Calculations on a Pca2_1 Hf$_{0.5}$Zr$_{0.5}$O$_2$(111) ferroelectric capacitor with Rh(111) electrodes under short-circuit boundary conditions (ferroelectric: ordered alloy, 10 cation layers, single domain, electrodes: FCC Rh strained to the ferroelectric, interfaces: abrupt, polarization reference: cubic fluorite) with LDA on r2SCAN+rVV10 geometries (remark: the same calculation in HSE06 missed its lab check) yield an electron barrier Φ$_e$ at the interface with negative bound polarization charge of 1.76 eV, an electron barrier Φ$_e$ at the interface with positive bound polarization charge of 1.84 eV, a p-type Schottky barrier with polarisation pointing away from the interface of 2.22 eV and a depth of the valence-band maximum below the electrode Fermi level (P toward the interface) of 2.13 eV. With PBEsol with a finer k-mesh on r2SCAN+rVV10 geometries, we obtain for a polar Pca2_1 Hf$_{0.5}$Zr$_{0.5}$O$_2$(111) slab between the (0001) faces of two ruthenium electrodes shorted together (6-cation-plane ordered-alloy film, hcp Ru electrodes strained to the film's in-plane lattice, abrupt monodomain model, P referenced to cubic fluorite, top electrode's interfacial plane replaced by Mo, polarization directed toward the top interface) (remark: the same calculation in HSE06 missed its lab check) an electron barrier Φ$_e$ at the interface with negative bound polarization charge of 1.50 eV, an electron barrier Φ$_e$ at the interface with positive bound polarization charge of 1.09 eV, a p-type Schottky barrier with polarisation pointing away from the interface of 2.52 eV and a depth of the valence-band maximum below the electrode Fermi level (P toward the interface) of 2.93 eV. Calculations on a ferroelectric o-phase (Pca21) Hf$_{0.5}$Zr$_{0.5}$O$_2$ (001) layer between two grounded Ti-terminated TiN (111) contacts (8 cation planes thick, ordered alloy, rock-salt TiN strained to fit the film, abrupt single-domain model, polarization counted from cubic fluorite, with 1/2 O added and 1/2 H added for each outermost cation at its top interface, polarized away from the top interface) with spin-polarized r2SCAN+rVV10 on geometries relaxed without spin (remark: the same calculation in HSE06 missed its lab check; the film became distorted at an interface) yield an electron barrier Φ$_e$ at the interface with negative bound polarization charge of 0.76 eV, an electron barrier Φ$_e$ at the interface with positive bound polarization charge of 0.34 eV, a p-type Schottky barrier with polarisation pointing away from the interface of 3.82 eV and a depth of the valence-band maximum below the electrode Fermi level (P toward the interface) of 4.24 eV. With TASK on r2SCAN+rVV10 geometries, we obtain for a Pca2_1 Hf$_{0.5}$Zr$_{0.5}$O$_2$(111) ferroelectric capacitor with Pt(111) electrodes under short-circuit boundary conditions (6 cation planes thick, ordered alloy, fcc Pt strained to fit the film, abrupt single-domain model, polarization counted from cubic fluorite, with 1/2 O removed and 1/2 N added for each outermost cation at its top interface, polarized toward the top interface) (remark: the same calculation in HSE06 missed its lab check; an electrode reconstructed) an electron barrier Φ$_e$ at the interface with negative bound polarization charge of 2.83 eV, an electron barrier Φ$_e$ at the interface with positive bound polarization charge of 2.59 eV, a p-type Schottky barrier with polarisation pointing away from the interface of 2.50 eV and a depth of the valence-band maximum below the electrode Fermi level (P toward the interface) of 2.74 eV. With LDA on r2SCAN+rVV10 geometries, we obtain for a wurtzite-structured Zn$_{0.67}$Mg$_{0.33}$O(0001) thin film with zirconium-terminated ZrB$_2$(0001) top and bottom electrodes shorted together (film 8 cation planes thick, ordered alloy with zigzag chains of the rarer cation, AlB$_2$-type ZrB$_2$ electrodes strained to fit it, single polarization domain) (remark: the same calculation in HSE06 missed its lab check; an interface reacted; sensitive to the k-mesh; carriers spilled into the film in r2SCAN+rVV10, so barriers and fields reflect a pinned band edge, not the interface) an electron barrier Φ$_e$ at the interface with negative bound polarization charge of -0.81 eV, an electron barrier Φ$_e$ at the interface with positive bound polarization charge of -0.10 eV, a p-type Schottky barrier with polarisation pointing away from the interface of 2.44 eV and a depth of the valence-band maximum below the electrode Fermi level (P toward the interface) of 1.73 eV. With LDA on r2SCAN+rVV10 geometries, we obtain for (0001)-oriented wurtzite Al$_{0.67}$Sc$_{0.33}$N between short-circuited titanium-terminated TiN(111) electrodes (8 cation planes thick, ordered alloy with zigzag chains of the rarer cation, rock-salt TiN strained to fit the film, abrupt single-domain model, with Hf in place of all the outermost cations at its top interface, polarized toward the top interface) (remark: the same calculation in HSE06 missed its lab check; the electrode is strained by up to 5.6%) an electron barrier Φ$_e$ at the interface with negative bound polarization charge of 0.33 eV, an electron barrier Φ$_e$ at the interface with positive bound polarization charge of 0.65 eV, a p-type Schottky barrier with polarisation pointing away from the interface of 2.38 eV and a depth of the valence-band maximum below the electrode Fermi level (P toward the interface) of 2.06 eV. Calculations on a shorted capacitor of wurtzite ZnO (0001) between Ti(0001) electrodes (8 cation planes thick, hcp Ti strained to fit the film, single domain) with RPBE on r2SCAN+rVV10 geometries (remark: the same calculation in HSE06 missed its lab check; an electrode reconstructed; an interface reacted; carriers spilled into the film in r2SCAN+rVV10, so barriers and fields reflect a pinned band edge, not the interface) yield an electron barrier Φ$_e$ at the interface with negative bound polarization charge of -0.89 eV, an electron barrier Φ$_e$ at the interface with positive bound polarization charge of -0.31 eV, a p-type Schottky barrier with polarisation pointing away from the interface of 1.80 eV and a depth of the valence-band maximum below the electrode Fermi level (P toward the interface) of 1.22 eV. With PBEsol on r2SCAN+rVV10 geometries, we obtain for (0001)-oriented wurtzite Zn$_{0.67}$Mg$_{0.33}$O between short-circuited nitrogen-terminated ZrN(111) electrodes (single-domain film of 8 cation layers, zigzag-chain ordering of the minority cation, abrupt interfaces, rocksalt ZrN coherently strained to the film) (remark: the same calculation in HSE06 missed its lab check; an electrode reconstructed; a band edge is near the Fermi level in r2SCAN+rVV10, so carriers may spill into the film) an electron barrier Φ$_e$ at the interface with negative bound polarization charge of 0.54 eV, an electron barrier Φ$_e$ at the interface with positive bound polarization charge of -0.03 eV, a p-type Schottky barrier with polarisation pointing away from the interface of 1.10 eV and a depth of the valence-band maximum below the electrode Fermi level (P toward the interface) of 1.66 eV. With TASK on r2SCAN+rVV10 geometries, we obtain for a wurtzite-structured Al$_{0.86}$Sc$_{0.14}$N(0001) thin film with nitrogen-terminated WN(0001) top and bottom electrodes shorted together (single-domain ordered alloy film of 8 cation planes, less abundant cation in zigzag chains, atomically sharp contacts to NiAs-type WN strained to the film) (remark: the same calculation in HSE06 missed its lab check; an electrode reconstructed) an electron barrier Φ$_e$ at the interface with negative bound polarization charge of 3.58 eV, an electron barrier Φ$_e$ at the interface with positive bound polarization charge of 3.96 eV, a p-type Schottky barrier with polarisation pointing away from the interface of 0.99 eV and a depth of the valence-band maximum below the electrode Fermi level (P toward the interface) of 0.61 eV. Calculations on a Pca2_1 Hf$_{0.5}$Zr$_{0.5}$O$_2$(001) ferroelectric capacitor with Ir(001) electrodes under short-circuit boundary conditions (ferroelectric: ordered alloy, 8 cation layers, single domain, electrodes: FCC Ir strained to the ferroelectric, interfaces: abrupt, polarization reference: cubic fluorite) with PBEsol on r2SCAN+rVV10 geometries (remark: the same calculation in HSE06 missed its lab check; the electrode is strained by up to 7.4%; an electrode reconstructed) yield an electron barrier Φ$_e$ at the interface with negative bound polarization charge of 1.85 eV, an electron barrier Φ$_e$ at the interface with positive bound polarization charge of 2.63 eV, a p-type Schottky barrier with polarisation pointing away from the interface of 2.19 eV and a depth of the valence-band maximum below the electrode Fermi level (P toward the interface) of 1.41 eV. Calculations on a capacitor stack at 0 V (film: wurtzite AlN (0001), both electrodes: Ru (0001)) (8 cation planes thick, hcp Ru strained to fit the film, abrupt single-domain model, with 2/3 N added for each outermost cation at its top interface, polarized away from the top interface) with TASK on r2SCAN+rVV10 geometries (remark: the same calculation in HSE06 missed its lab check) yield an electron barrier Φ$_e$ at the interface with negative bound polarization charge of 2.57 eV, an electron barrier Φ$_e$ at the interface with positive bound polarization charge of 3.95 eV, a p-type Schottky barrier with polarisation pointing away from the interface of 3.47 eV and a depth of the valence-band maximum below the electrode Fermi level (P toward the interface) of 2.08 eV. With RPBE on r2SCAN+rVV10 geometries, we obtain for a wurtzite AlN(0001) slab between two TaC(110) contacts held at equal potential (single-domain film of 8 cation layers, sharp interfaces, rocksalt TaC electrodes strained to the film lattice) (remark: the same calculation in HSE06 missed its lab check; an electrode reconstructed) an electron barrier Φ$_e$ at the interface with negative bound polarization charge of 2.30 eV, an electron barrier Φ$_e$ at the interface with positive bound polarization charge of 2.22 eV, a p-type Schottky barrier with polarisation pointing away from the interface of 2.04 eV and a depth of the valence-band maximum below the electrode Fermi level (P toward the interface) of 2.12 eV. With RPBE on r2SCAN+rVV10 geometries, we obtain for a shorted capacitor of wurtzite AlN (0001) between Pt(111) electrodes (8 cation planes thick, fcc Pt strained to fit the film, abrupt single-domain model, with 2/3 N added for each outermost cation at its top interface, polarized toward the top interface) (remark: the same calculation in HSE06 missed its lab check; an electrode reconstructed) an electron barrier Φ$_e$ at the interface with negative bound polarization charge of 3.06 eV, an electron barrier Φ$_e$ at the interface with positive bound polarization charge of 2.85 eV, a p-type Schottky barrier with polarisation pointing away from the interface of 1.27 eV and a depth of the valence-band maximum below the electrode Fermi level (P toward the interface) of 1.49 eV. Calculations on a shorted capacitor of wurtzite Al0.67Sc0.33N (0001) between Ru(0001) electrodes (10 cation planes thick, ordered alloy with zigzag chains of the rarer cation, hcp Ru strained to fit the film, abrupt single-domain model) with PBEsol on r2SCAN+rVV10 geometries (remark: the same calculation in HSE06 missed its lab check) yield an electron barrier Φ$_e$ at the interface with negative bound polarization charge of 1.15 eV, an electron barrier Φ$_e$ at the interface with positive bound polarization charge of 1.47 eV, a p-type Schottky barrier with polarisation pointing away from the interface of 1.69 eV and a depth of the valence-band maximum below the electrode Fermi level (P toward the interface) of 1.37 eV. Calculations on a polar Pca2_1 HfO$_2$(001) slab between the (110) faces of two molybdenum electrodes shorted together (8 cation planes thick, bcc Mo strained to fit the film, abrupt single-domain model, polarization counted from cubic fluorite, with 1 O removed for each outermost cation at its top interface, polarized away from the top interface) with HSE06 band edges on the r2SCAN+rVV10 line-up (remark: this method missed its lab check) yield an electron barrier Φ$_e$ at the interface with negative bound polarization charge of 2.08 eV, an electron barrier Φ$_e$ at the interface with positive bound polarization charge of 2.81 eV, a p-type Schottky barrier with polarisation pointing away from the interface of 4.10 eV and a depth of the valence-band maximum below the electrode Fermi level (P toward the interface) of 3.36 eV. With PBEsol on r2SCAN+rVV10 geometries, we obtain for a shorted capacitor of polar (Pca21) Hf0.5Zr0.5O2 (001) on Ti-ended TiN(111) and under Ta(110) (8 cation planes thick, ordered alloy, rock-salt TiN and bcc Ta strained to fit the film, abrupt single-domain model, polarization counted from cubic fluorite, polarized toward the top interface) (remark: the same calculation in HSE06 missed its lab check) an electron barrier Φ$_e$ at the interface with negative bound polarization charge of 0.81 eV, an electron barrier Φ$_e$ at the interface with positive bound polarization charge of 1.47 eV, a p-type Schottky barrier with polarisation pointing away from the interface of 3.25 eV and a depth of the valence-band maximum below the electrode Fermi level (P toward the interface) of 2.59 eV. With r2SCAN+rVV10, we obtain for a shorted BaTiO$_3$-based FeCAP (P4mm phase, (001) orientation) with Pt(001) electrodes (t$_{FE}$ = 17 cation layers, BaO-terminated, film strain ε$_{xx}$ = ε$_{yy}$ = -3%, FCC Pt strained to the FE lattice, sharp interfaces, single domain) (remark: the same calculation in HSE06 missed its lab check) an electron barrier Φ$_e$ at the interface with negative bound polarization charge of 0.51 eV, an electron barrier Φ$_e$ at the interface with positive bound polarization charge of 0.81 eV, a p-type Schottky barrier with polarisation pointing away from the interface of 1.81 eV and a depth of the valence-band maximum below the electrode Fermi level (P toward the interface) of 1.50 eV. With PBEsol on r2SCAN+rVV10 geometries, we obtain for a polar Pca2_1 ZrO$_2$(001) slab between the (110) faces of two tungsten electrodes shorted together (8-cation-layer film, bcc W coherently strained to the film, atomically sharp interfaces, monodomain, polarization referenced to cubic fluorite, top interface: −1/2 O and +1/2 N per outermost cation, polarization toward the top interface) (remark: the same calculation in HSE06 missed its lab check) an electron barrier Φ$_e$ at the interface with negative bound polarization charge of 1.29 eV, an electron barrier Φ$_e$ at the interface with positive bound polarization charge of 1.12 eV, a p-type Schottky barrier with polarisation pointing away from the interface of 2.57 eV and a depth of the valence-band maximum below the electrode Fermi level (P toward the interface) of 2.74 eV. Calculations on (0001)-oriented wurtzite Al$_{0.67}$Sc$_{0.33}$N between shorted (110)-oriented molybdenum electrodes (8 cation planes thick, ordered alloy with zigzag chains of the rarer cation, bcc Mo strained to fit the film, abrupt single-domain model, with Pt in place of the metal of the electrode's first plane at its top interface, polarized away from the top interface) with PBEsol with a finer k-mesh on r2SCAN+rVV10 geometries (remark: the same calculation in HSE06 missed its lab check; an electrode reconstructed) yield an electron barrier Φ$_e$ at the interface with negative bound polarization charge of 1.54 eV, an electron barrier Φ$_e$ at the interface with positive bound polarization charge of 1.05 eV, a p-type Schottky barrier with polarisation pointing away from the interface of 1.13 eV and a depth of the valence-band maximum below the electrode Fermi level (P toward the interface) of 1.62 eV. With HSE06 band edges on the r2SCAN+rVV10 line-up, we obtain for (0001)-oriented wurtzite Al$_{0.67}$Sc$_{0.33}$N sandwiched between bottom Pt(111) and top Au(111) in short circuit (8 cation planes thick, ordered alloy with zigzag chains of the rarer cation, fcc Pt and fcc Au strained to fit the film, abrupt single-domain model, polarized away from the top interface) (remark: this method missed its lab check) an electron barrier Φ$_e$ at the interface with negative bound polarization charge of 2.64 eV, an electron barrier Φ$_e$ at the interface with positive bound polarization charge of 2.45 eV, a p-type Schottky barrier with polarisation pointing away from the interface of 1.51 eV and a depth of the valence-band maximum below the electrode Fermi level (P toward the interface) of 1.70 eV. With LDA on r2SCAN+rVV10 geometries, we obtain for a ferroelectric o-phase (Pca21) Hf$_{0.5}$Zr$_{0.5}$O$_2$ (001) layer between two grounded O-terminated IrO$_2$ (100) contacts (8 cation planes thick, ordered alloy, rutile IrO2 strained to fit the film, abrupt single-domain model, polarization counted from cubic fluorite, with 1/2 O added and 1/2 H added for each outermost cation at its top interface, polarized toward the top interface) (remark: the same calculation in HSE06 missed its lab check; sensitive to spin) an electron barrier Φ$_e$ at the interface with negative bound polarization charge of 3.06 eV, an electron barrier Φ$_e$ at the interface with positive bound polarization charge of 3.18 eV, a p-type Schottky barrier with polarisation pointing away from the interface of 0.94 eV and a depth of the valence-band maximum below the electrode Fermi level (P toward the interface) of 0.82 eV. With RPBE on r2SCAN+rVV10 geometries, we obtain for a wurtzite-structured ZnO(0001) thin film with tungsten-terminated WN(0001) top and bottom electrodes shorted together (8 cation planes thick, NiAs-type WN strained to fit the film, single domain) (remark: the same calculation in HSE06 missed its lab check; an interface reacted; carriers spilled into the film in r2SCAN+rVV10, so barriers and fields reflect a pinned band edge, not the interface) an electron barrier Φ$_e$ at the interface with negative bound polarization charge of 0.11 eV, an electron barrier Φ$_e$ at the interface with positive bound polarization charge of -1.35 eV, a p-type Schottky barrier with polarisation pointing away from the interface of 0.81 eV and a depth of the valence-band maximum below the electrode Fermi level (P toward the interface) of 2.27 eV. With TASK on r2SCAN+rVV10 geometries, we obtain for a shorted capacitor of polar (Pca21) ZrO2 (111) between Ru(0001) electrodes (6 cation planes thick, hcp Ru strained to fit the film, abrupt single-domain model, polarization counted from cubic fluorite, with 1/2 O removed and 1/2 N added for each outermost cation at its top interface, polarized away from the top interface) (remark: the same calculation in HSE06 missed its lab check) an electron barrier Φ$_e$ at the interface with negative bound polarization charge of 1.84 eV, an electron barrier Φ$_e$ at the interface with positive bound polarization charge of 2.21 eV, a p-type Schottky barrier with polarisation pointing away from the interface of 3.25 eV and a depth of the valence-band maximum below the electrode Fermi level (P toward the interface) of 2.88 eV. With HSE06 band edges on the r2SCAN+rVV10 line-up, we obtain for a shorted capacitor of wurtzite Al0.67Sc0.33N (0001) on Mo(110) and under Ti-ended TiN(111) (8 cation planes thick, ordered alloy with zigzag chains of the rarer cation, bcc Mo and rock-salt TiN strained to fit the film, abrupt single-domain model, polarized toward the top interface) (remark: this method missed its lab check; the top electrode is strained by up to 5.6%) an electron barrier Φ$_e$ at the interface with negative bound polarization charge of 1.45 eV, an electron barrier Φ$_e$ at the interface with positive bound polarization charge of 2.13 eV, a p-type Schottky barrier with polarisation pointing away from the interface of 2.86 eV and a depth of the valence-band maximum below the electrode Fermi level (P toward the interface) of 2.18 eV.